Simulation summary

At the r2SCAN level, off-center C on Al's site in Al3Ni [Pnma] (the 8d Al site) (remark: another form has nearly the same energy) shows a point-defect relaxation volume from a 192-site supercell calculation of -6.2 Å³ and an off-centre displacement of the C defect atom from its site of 1.44 angstrom.